Simulation summary

amorphous phase of HfSiO4, reaction Hf-O + H2S → Hf-SH + H-O of one molecule with one Hf-O bond, in the product state for one representative 2.06 Å Hf–O bond, attacked Hf initially coordinated by 6 O, leaving O by 3 Hf at 111° and 115° to that bond | r2SCAN+rVV10 (remark: a learned potential made the glass; other bonds change too; the attacked bond doesn't fully break) | QTAIM charge of the attacked Hf center 2.63 e | net atomic charge of the leaving O from Bader analysis -1.33 e | partial charge (Bader) on the molecule's S -0.59 e | Bader charge q(H) of the transferred atom 0.66 e